| Crystal | Case | Method | Remark | Result |
|---|---|---|---|---|
| a free-standing (110) film of 6 cation layers cut from tetragonal (P42/nmc) HfO2 | indexed on a 3.6 × 3.6 × 5.2 Å cell, with 2 HF taken up on each face per 26 Å² cell | PBEsol on r2SCAN+rVV10 geometries | not checked against measurements; it may have no barrier to the lower form; only metastable | surface energy (mean of both faces, relative to the crystal and free HF at 0 K) -1.0 J/m²; energy relative to the bulk monoclinic (P21/c) phase and free HF at 0 K -135.8 meV per cation |
| freestanding (011)-oriented monoclinic ZrO₂ (P21/c) thin film with a thickness of 8 cation layers | adsorbate density 3 NH₃/38 Å² on each face | one-shot HSE06 on r2SCAN+rVV10 orbitals and geometries | not checked against measurements | surface energy (mean of both faces, relative to the crystal and free NH3 at 0 K) 0.4 J/m²; energy relative to the bulk monoclinic (P21/c) phase and free NH3 at 0 K 120.7 meV per cation; energy change from the bare film (per NH3 taken up, negative if favorable) -0.851 eV |